DFT results

According to hybrid DFT (HSE06), CsSc5Al2Hf2N10 (P-3m1) has a calculated direct band gap of 0.90 eV.

At the HSEsol level, KBa11Mn23BP24 (Cm) (remark: the magnetic order is undecided) shows a net magnetic moment μ of 0.08 Bohr magnetons per atom.

At the r2SCAN+rVV10 level, CuPSe₂ (C2/c) shows an average volume per atom of 21.5 Å³/atom.

According to DFT (r2SCAN), V₄Al₂O₁₃ (C2/m) has an area-weighted mean surface energy from the Wulff construction of 0.28 J/m2, a relative area of the most exposed facet family in the Wulff construction of 70 %, an ECS flatness of 4.26, an elongation ratio of the Wulff shape of 1.12, a degree of sphericity of the equilibrium crystal habit of 0.62 and a formation energy of a 5 nm nanoparticle of -2.655 eV/atom.

According to DFT (r2SCAN), Ni2RuWRe2O12 (Cmmm) has a mass density of 8.35 g/cm³, a formation energy ΔEcp relative to the most competing phases of 65 meV/atom, a crystal binding energy relative to isolated atoms of 5.66 eV/atom and a D(EF) of 0.11 per eV per atom.

At the DFT (r2SCAN) level, Pt₄Rh₃As₈P₆ (P2₁/c) shows a formation energy of -0.63 eV/atom.

At the hybrid DFT (HSE06) level, K6LiMg4AlSb2As4 (C222) shows a calculated E_gap of 1.80 eV.

At the DFT (r2SCAN) level, cuspidine-type Al₂Gd₄O₉ shows a shear modulus of elasticity of 65 GPa and a Young's modulus of elasticity of 167 GPa.

According to hybrid DFT (HSE06), TaBiLi₂O₆ (R-3) has a calculated direct band gap of 3.51 eV and a calculated E_gap with SO coupling of 3.40 eV.

As measured, SiO2 (amorphous) has an ionisation energy of 9.4 eV. At the DFT (r2SCAN) level, the (100) surface of SiO2 (I-42d) shows an E_vac − E_VBM of 5.49 eV.

At the DFT (r2SCAN) level, the (210) surface of InLa₂Ge₂ (P4/mbm) shows a vacuum work function of 3.61 eV.

As measured, SrAl4O7 (β, orthorhombic, Cmme) has a density of 4.84 g/cm³ (single crystal, X-ray density, phase prepared at high pressure). At the DFT (r2SCAN) level, SrAl4O7 (P63/m) shows a mass density of 3.80 g/cm³, a formation energy ΔEcp relative to the most competing phases of 5 meV/atom and a crystal binding energy relative to isolated atoms of 6.33 eV/atom.

At the DFT (r2SCAN) level, Zr3Be5Si (P-6m2) shows an average volume per atom of 13.9 Å³/atom.

At the r2SCAN+rVV10 level, the (11-20) surface of Cs2SnGeBr6 (R3) shows a surface formation energy of 0.21 J/m2.

At the r2SCAN+U level, the (001) surface of V₄IrSc₃O₁₆ (C2/m) shows an E_ads (H₂O, metal/metalloid ion site) of -1.37 eV, an E_ads (NH₃, metal/metalloid ion site) of -1.38 eV and a ΔΔE_ads(H₂O − NH₃) at a metal/metalloid ion site of 0.01 eV.

In experiments on HfSi2 (Cmcm), the density is 8.02 g/cm³. According to DFT (r2SCAN), C49 HfSi₂ (Cmcm) has a mass density of 8.02 g/cm³, a formation energy ΔEcp relative to the most competing phases of 10 meV/atom, a crystal binding energy relative to isolated atoms of 5.79 eV/atom and a D(EF) of 0.21 per eV per atom.

According to LAK, NbKN₂ (P4₁2₁2) has a net magnetic moment μ of 0.00 Bohr magnetons per atom.

According to r2SCAN+rVV10, Mn3PdO8·4H2O (P-1) has an average volume per atom of 9.8 Å³/atom.

According to RPBE, the (001) surface of NiPb3 (Pnma) (remark: relaxed again to an a axis 8% longer than its try's) has a RPBE ΔE_ads(*H) of 0.26 eV.

At the DFT (r2SCAN) level, TaCu₅Sm₂Ba₄O₁₄ (P4/mbm) shows a formation energy of -2.41 eV/atom.

At the DFT (r2SCAN) level, SnMg₇ScCa (Amm2) shows a K0 of 41 GPa.

According to DFT (r2SCAN), Lu6Os6Ga16Si (Fm-3m) has a mass density of 11.09 g/cm³, a crystal binding energy relative to isolated atoms of 4.80 eV/atom and a D(EF) of 0.408 per eV per atom.

At the the study of doping limits (r2SCAN, against HSE06's band edges) level, Pr₉NaSi₆O₂₄S₂ (P3) shows an n-type Fermi-level pinning position below the conduction band edge of 0.69 eV and a p-type Fermi-level pinning energy above the valence-band maximum of 1.58 eV.

According to the study of adsorption in HSE06+D4 (starting from r2SCAN+rVV10's structures), the (10-10) surface of ThLi₂I₆ (P-31m) (slab: large) has an adsorption energy E_ads of CO calculated using HSE06 with the D4 dispersion correction of -0.43 eV.